First-principles data

Calculations on Mn2SeTe (space group P-6m2) with LAK yield a maximum local spin moment of 4.171 μ_B.
Calculations on ZnCr2O4 (space group I41/amd) with r²SCAN yield a maximum local spin moment of 2.860 μ_B.